Calculated properties

YMoN2 [R-3m]
functional: vdW-DF-cx
density of states N(E) averaged over approximately EF ± 0.2 eV: 0.426 states/eV per atom
average band velocity magnitude at EF: 3.934 10⁵ m/s

Ag₂Te₂Se [C2/m], (001) plane strained biaxially by -3%
functional: DFT-HSE06
density of states N(E) averaged over approximately EF ± 0.2 eV: 0.346 states/eV per atom

Cu3AuSn6 [R-3m], -1% uniaxial strain along [0001]
functional: vdW-DF2
density of states N(E) averaged over approximately EF ± 0.2 eV: 0.425 states/eV per atom

Zr₄GaSiC₂ [P6̄m2]
functional: DFT-r2SCAN
density of states N(E) averaged over approximately EF ± 0.2 eV: 0.345 states/eV per atom

Ta₃Pd [Cmmm]
functional: DFT-HSE06
density of states N(E) averaged over approximately EF ± 0.2 eV: 0.795 states/eV per atom
average band velocity magnitude at EF: 4.574 10⁵ m/s
G_Hill: 46.68 GPa
Young's modulus (Voigt–Reuss–Hill average): 130.3 GPa
Poisson's ratio νH in the Hill approximation: 0.396
longitudinal sound speed in the polycrystalline material: 4.148 km/s

Co6SiSb [P4/mmm], -0.75% uniaxial strain along [001]
functional: DFT-r2SCAN
density of states N(E) averaged over approximately EF ± 0.2 eV: 0.932 states/eV per atom
spin polarization near the Fermi level: -70.21 %
maximum local spin moment: 1.839 μB

Ru₂Al₃ [I4/mmm], -1.5% [100] uniaxial strain
functional: DFT-r2SCAN
remark: doubtful: the average over energy may be far from the value at the Fermi level itself, and can even change the other way
density of states N(E) averaged over approximately EF ± 0.2 eV: 0.238 states/eV per atom

NiPt₃ [P4/nmm], using the IrPt₃ cell parameters
functional: DFT-r2SCAN
density of states N(E) averaged over approximately EF ± 0.2 eV: 1.291 states/eV per atom
spin polarization near the Fermi level: -36.18 %
maximum local spin moment: 0.906 μB

V₆MoFe [Cmmm]
functional: LAK
density of states N(E) averaged over approximately EF ± 0.2 eV: 1.061 states/eV per atom

NbV₄Rh [F4̄3m], -1.5% [001] uniaxial strain
functional: DFT-PBEsol
density of states N(E) averaged over approximately EF ± 0.2 eV: 1.253 states/eV per atom
strain energy Es: 1.851 meV per atom
σ (uniaxial, tension positive): -2.775 GPa

Cu3Al5 [C2/m], at 8 GPa
functional: DFT-r2SCAN
density of states N(E) averaged over approximately EF ± 0.2 eV: 0.303 states/eV per atom

Al₃P₂As [Immm]
functional: mBEEF
density of states N(E) averaged over approximately EF ± 0.2 eV: 0.274 states/eV per atom

InAsSTe₂ [Imm2]
functional: DFT-r2SCAN
remark: doubtful
density of states N(E) averaged over approximately EF ± 0.2 eV: 0.335 states/eV per atom

Y₃PtZn₂ [P3̄m1]
functional: AM05
density of states N(E) averaged over approximately EF ± 0.2 eV: 0.602 states/eV per atom

Au₄In₃Sn₂Sb [P3m1]
functional: DFT (LDA)
density of states N(E) averaged over approximately EF ± 0.2 eV: 0.358 states/eV per atom

Co₂Mn₃ [C2/m]
functional: DFT-PBEsol
remark: not the ground state; doubtful
density of states N(E) averaged over approximately EF ± 0.2 eV: 1.326 states/eV per atom
spin polarization near the Fermi level: 2.68 %
maximum local spin moment: 1.130 μB

vanadium(IV) sulfide, sheet, using the TaS₂ cell parameters
functional: DFT-PBEsol
density of states N(E) averaged over approximately EF ± 0.2 eV: 0.507 states/eV per atom
spin polarization near the Fermi level: 20.44 %
maximum local spin moment: 0.861 μB

L12 FePd₃, -1.6% [110] uniaxial strain
functional: DFT (LDA)
density of states N(E) averaged over approximately EF ± 0.2 eV: 1.039 states/eV per atom
average band velocity magnitude at EF: 2.546 10⁵ m/s
spin polarization near the Fermi level: -55.06 %
maximum local spin moment: 3.210 μB
strain energy Es: 2.954 meV per atom
σ (uniaxial, tension positive): -4.348 GPa
lab value: unstrained FePd3 (Pm-3m): ordered moment = 2.86 μB (for Fe, ordered alloy, neutron diffraction)

YPt₄Ag [F4̄3m]
functional: HISS
density of states N(E) averaged over approximately EF ± 0.2 eV: 0.450 states/eV per atom

Ca3PdGa3Ge2 [P-62m], +1% biaxial strain in the (0001) plane
functional: v2-sregTM
density of states N(E) averaged over approximately EF ± 0.2 eV: 0.314 states/eV per atom

TiC [P-6m2]
functional: HISS
density of states N(E) averaged over approximately EF ± 0.2 eV: 0.104 states/eV per atom

Ce3ZnN [P4/mmm]
functional: SCAN+rVV10
density of states N(E) averaged over approximately EF ± 0.2 eV: 1.649 states/eV per atom

IrCuAl2 [Cmme], at 1.5 GPa
functional: HSE12s+SOC
density of states N(E) averaged over approximately EF ± 0.2 eV: 0.051 states/eV per atom

NiRhTe [F4̄3m]
functional: PBEsol+SOC
density of states N(E) averaged over approximately EF ± 0.2 eV: 1.051 states/eV per atom